DFT results

DFT-PBE run on ZnSnAs2 in No. 115 finished: formation energy from the elements = -0.19 eV per atom [experiment: ZnSnAs2 (I-42d): formation enthalpy = -58.6 kJ/mol]